DFT results

| Compound | System | Method | Length of the Ga-C bond before it breaks [Å] |
|---|---|---|---|
| GaP (001) (2x4 mixed-dimer reconstruction, otherwise clean) | reaction CH3* → CH3(g) (desorption of a radical) at a surface Ga atom, nothing adsorbed on one neighboring P, simulation cell of 2.36 nm² | r²SCAN+rVV10 | 1.97 |